Simulation summary

Formula; Space group; Theory; Shear modulus (Hill average) [GPa]; Young's modulus (Hill average) [GPa]; Elastic constant C11 [GPa]; Elastic constant C12 [GPa]; Elastic constant C13 [GPa]; Elastic constant C33 [GPa]
La₄Tl₂O; #139; MACE-MPA-0 (machine-learned potential); 20.40; 54.00; 87.84; 43.61; 33.85; 67.36